Computed values

compound	symmetry	system	functional	remark	result
anatase-type TiO2 with Ti-site co-doping by 1 Sc and 1 P per 8 formula units	-	minimum-energy configuration among those tried, stress σ = 0, SG Cm, ideal anatase axes a ≤ b	r2SCAN+rVV10	not checked against measurements	cell parameter a 3.618 Å; length of lattice vector b 3.761 Å; c 9.940 Å; volume per f.u. 33.81 Å3; greatest deviation of any interaxial angle from 90° 0.2 °
non-crystalline Ta2O5 with 4.7 surface OH groups per square nanometer	-	bis(tert-butylimido)bis(dimethylamido)molybdenum adsorbed, 1.27 nm² supercell	transition-state theory on rev-vdW-DF2//r2SCAN+rVV10	not checked against measurements; a lower, reacted state exists; crowded by its periodic images; one patch of a glass that a learned potential made; the slab has a lower form	Arrhenius activation energy for molecular desorption (250 °C) 1.47 eV; log10 of the first-order rate constant for molecular desorption in s⁻¹ at 150 °C 4.3; log10 of the first-order rate constant for molecular desorption in s⁻¹ at 250 °C 7.7; log10 of the first-order rate constant for molecular desorption in s⁻¹ at 350 °C 10.0; log10 of the first-order rate constant for molecular desorption in s⁻¹ at 450 °C 11.6
beta-silicon nitride	-	Mn interstitial defect	DD-RSH-CAM	a lower state may be missing; this method missed its lab check on levels	spectral width of the emission at room temperature (h⁺ capture, initial q = +1) 0.59 eV
InGaZnO4	P2/m	P on O's site, with its cations ordered, on the O site with 3 In + 1 Zn neighbours at a mean 2.12 Å, net spin 0 μB at charge +7 and 1 μB at charge +6, in a metastable form at charge +7	DD-r2SCAN	it has rearranged away from the named sites; one charge is never the lowest (negative U); an unsure charge correction; one vibration describes it poorly; from an extrapolated curve; such values missed their lab check	electron–phonon coupling strength (Huang–Rhys factor) in charge state +6, from the geometry of charge state +7 94
aqueous half-reaction [RuO2(H2O)4]²⁺ + 2 e⁻ ⇌ [Ru(OH)4(H2O)2]	-	-	PBE0-D3(BJ)/SMD//B3LYP-D4 with 12 explicit outer waters	the method's mean absolute error on like measurements is 0.19 V	standard potential E° vs. SHE 1.42 V
CH2NH2* → CH2NH* + H* on the Si-terminated TaSi2(10-12) surface	-	-	rev-vdW-DF2	this method missed its lab check	activation energy from the adsorbed reactant 1.23 eV
the reaction cyclo[C(CHC)CHCHCHCHCH]* → cyclo[C(CC)CHCHCHCHCH]* + H* on Ru(10-15)	-	-	harmonic transition-state theory on RPBE//rev-vdW-DF2	-	log10 of the forward rate coefficient in s⁻¹ at 200 °C 4.8; log10 of the forward rate coefficient in s⁻¹ at 300 °C 6.3; log10 of the forward rate coefficient in s⁻¹ at 400 °C 7.4; log10 of the reverse rate coefficient in s⁻¹ per surface site at 300 °C, for unit coverages of the reacting species 6.5
Pca2_1 Hf0.5Zr0.5O2:(Al,Gd) with 6.25% Al and 6.25% Gd on the cation sublattice and 3.12% charge-compensating V_O on the O sublattice	-	mechanically free, single Hf14Zr14Al2Gd2O62 SQS, monodomain, long axis as 1, polarization as 3, sign of P taken from the fluorite reference	PBEsol	not checked against measurements; uncertain, as one strain is very soft; functionals disagree widely	d33 -5.9 pm/V